We ran HSE06 hybrid DFT on the Ba_Ga defect in gallium monoarsenide (charge -1, Ba relaxed off the site) (remark: its small supercell probably lowers the symmetry; from a small supercell, whose images affect the defect strongly; rough, as an atom is too loosely held to be harmonic) and found that its Ba–As stretching force constant for the 3 nearest As atoms among the neighbors of Ba and of its initial site is 5.2 eV/Å² and its radial force constant for the 4th shortest Ba–As contact (counting As atoms neighbouring Ba or its unrelaxed site) is 5.3 eV/Å².